Simulation summary

Calculations on a (001)-oriented surface of CaB₂C₆ in Cmmm with r2SCAN+rVV10 yield a work function φ of 2.70 eV.
With r2SCAN, we obtain for a (001)-oriented surface of YZrGa in I4/mmm a work function φ of 2.91 eV.